Calculated properties

crystal	symmetry	theory	result
trigonal HgRe2O8	P-3, #147	r2SCAN+rVV10 shifted to the HSE06 gap	E_onset (direct absorption, α = 1/μm) 4.59 eV; calculated absorption threshold measured from the band-gap energy 0.18 eV; E_onset (direct absorption, α = 10/μm) 5.04 eV; direct absorption coefficient at 589 nm 0.00 per μm; ideal PCE at 0.5 μm absorber thickness (direct transitions only) 0.0 %
orthorhombic KCuPaSe3	Cmcm, #63	r2SCAN+rVV10	E_hull 0.0 meV per atom; cohesive energy Ec 4.69 eV atom⁻¹; ρ 5.98 g/cm^3; formation energy E_f calculated with spin–orbit coupling (SOC) -1.353 eV atom⁻¹